Simulation summary

formula & case & method & remark & N 1s BE shift vs. N bonded to 2 C and Sn in Sn(NMe2)4(g) [eV] \\
\hline
α-cristobalite SiO2(101) with 4.9 single silanols per nm² & N atom (in C6H20HfN3O3Sn; bonded to 2 C and Sn; one of 2 alike) of the adsorbed product of the step Hf-O-H* + Sn(NMe2)4 → Hf-O-Sn(NMe2)3* + HNMe2 (earlier: HfCl4 binds at O-H and loses Cl as HCl, then H2O replaces the grafted group's Cl with OH, releasing HCl (three times)), coverage 0.61 per nm² & PBEsol ΔSCF on r2SCAN+rVV10 geometries & not checked against measurements; the product may have lower forms & 0.69 \\